Calculated properties

With DFT-r2SCAN, we obtain for the Mo3Cr2MnB4 (011) surface in Amm2 (terminated by Cr over B) a workfunction of 4.10 eV.
With DFT-r2SCAN, we obtain for the Pd2AuBi (100) surface in Fm-3m (terminated by 2 Pd over AuBi) a workfunction of 4.65 eV.
With DFT-r2SCAN, we obtain for the ZrCuSiP (100) surface in P4/nmm (terminated by ZrCuSiP over ZrCuSiP) a workfunction of 4.63 eV.
With DFT-r2SCAN, we obtain for the Ti3AlC2 MAX phase (10-10) surface (terminated by TiC over TiC) a workfunction of 4.09 eV.
With DFT-r2SCAN, we obtain for the Ba2Ir2InSn3 (100) surface in Cm (terminated by a half layer of Ba over InSn) a workfunction of 2.74 eV.
With DFT-r2SCAN, we obtain for the Lu2CoAl3 (0001) surface in P63/mmc (terminated by a half layer of Lu over Co) a workfunction of 3.54 eV.
Calculations on the BaPtSn3 (001) surface in I4mm (terminated by a half layer of Ba over Pt) with DFT-r2SCAN yield a workfunction of 1.72 eV.
With DFT-r2SCAN, we obtain for the Sc2NiCuGa4 (100) surface in Amm2 (terminated by a half layer of ScCu over Ga) a workfunction of 3.73 eV.
Calculations on the U2O2Cl5 (100) surface in Cmmm (terminated by 2 Cl over U2O2Cl) with DFT-r2SCAN yield a workfunction of 6.32 eV.
With DFT-r2SCAN, we obtain for the Sc5Rh (20-1) surface in C2/m (terminated by Sc over Sc and Rh) a workfunction of 3.05 eV.
Calculations on the (0001) surface of YCuAl in P-62m (ending in Cu2Al3 over Y3Cu) with DFT-r2SCAN yield a workfunction of 4.39 eV.
With DFT-r2SCAN, we obtain for the hexagonal perovskite Ba3NiIr2O9 (10-10) surface (terminated by a half layer of Ba2Ni2 over O) a workfunction of 3.45 eV.
With DFT-r2SCAN, we obtain for the Sc2Pt3Si2 (010) surface in Pbam (terminated by Sc over Si) a workfunction of 3.68 eV.
Calculations on the (100) surface of CuHg2InSe4 in Cm (ending in 1.5 Hg (out of 2 Hg) over Se) with r²SCAN+rVV10 yield a workfunction of 4.48 eV.
Calculations on the TbAuGe (0001) surface in P63mc (terminated by Tb over Ge) with DFT-r2SCAN yield a workfunction of 3.49 eV.
Calculations on the In3Sn (100) surface in P4/mmm (terminated by InSn over 2 In) with DFT-r2SCAN yield a workfunction of 4.03 eV.
With DFT-r2SCAN, we obtain for the (001) surface of Ni3Ge4 in C2/m (ending in NiGe over Ge) a workfunction of 4.53 eV.
Calculations on the ordered W0.75Mo0.25 (101) surface in Immm (terminated by W over W and Mo) with DFT-r2SCAN yield a workfunction of 4.04 eV.
Calculations on the Zr3Cu4Si2 (10-10) surface in P-62m (terminated by a half layer of Cu over ZrCu2) with DFT-r2SCAN yield a workfunction of 4.09 eV.
Calculations on the TbCo4B4 (001) surface in P42/nmc (terminated by 2 Co over 2 B) with DFT-r2SCAN yield a workfunction of 4.68 eV.
With DFT-r2SCAN, we obtain for the (001) surface of Y4PtS2 in Cmcm (ending in half a plane of Y over S, Y and S) a workfunction of 3.17 eV.
With r²SCAN+rVV10, we obtain for the δ-GeS2 (112) surface (terminated by 0.5 S (out of 5 S) over Ge, 4.5 S (out of 5 S) and 3 S) a workfunction of 6.32 eV.
Calculations on the Heusler YAg2In (111) surface (terminated by a half layer of In over Ag) with DFT-r2SCAN yield a workfunction of 4.41 eV.
Calculations on the LaIrSi (111) surface in P213 (terminated by La over Si) with DFT-r2SCAN yield a workfunction of 3.75 eV.